DFT results

Compound	System	Method	Remark	Shortest adsorbate–surface Cl–Ir distance [angstrom]	Length of the longest bond from chlorine to surface iridium [angstrom]	z coordinate relative to the highest non-hydrogen atom of the slab without adsorbate [angstrom]
pristine iridium (111) substrate	Cl atom (bonded to 3 Ir of the surface) of reacted MoOCl4 (split into Cl3MoO (on Ir) and Cl (on Ir)), adsorbate coverage of 0.98 per nm²	r²SCAN+rVV10	other products may be lower	2.47	2.50	1.9